Computed values

Crystal	System	Method	Remark	Electron affinity (from the bulk band edge, mean of both faces) [eV]
slab model of the tetragonal HfO₂ (001) surface (P42/nmc, free-standing, 8 cation layers)	planes indexed using lattice constants 3.6, 3.6, 5.2 Å, after adsorption of 2 H₂O on each face of the 25 Å² cell	HSE06 on r2SCAN+rVV10 geometries	not checked against measurements; it may have no barrier to the lower form; sensitive to the arrangement of H; only metastable; the k-mesh can miss a band edge	1.21
free-standing α-Al₂O₃ in the corundum structure (R3̄c, (101̄0) slab, thickness = 8 cation layers)	pristine surface, indexed using lattice parameters 4.8, 4.8 and 13.0 Å	one-shot HSE06 on r2SCAN+rVV10 orbitals and geometries	not checked against measurements; the k-mesh can miss a band edge	0.61